crystal  space group  case  functional  result
triclinic BC18OF15  P-1  -  HSE06  calculated band gap 4.17 eV
Be2AlSbTe2  Cc  Mg on Al's site  the study of a defect (r²SCAN+rVV10, against HSE06's band edges)  formation energy of the defect with the Fermi level at mid-gap, under growth conditions that favour it 0.50 eV